Calculated properties

With rev-vdW-DF2 on r²SCAN+rVV10 geometries, we obtain for the reaction Si-O + H2 → Si-H + H-O of one molecule with one Si-O bond in bond-switching model of amorphous SiO2 at normal density (at one 1.61 Å bond picked as typical, with the attacked Si bonded to 4 O, and the leaving O to 2 Si at an angle of 146° to the bond) (remark: not checked against measurements; the glass is a bond-switching model) a pre-reaction complex (PRC) formation energy from the free gas molecule and the empty glass host of 0.13 eV.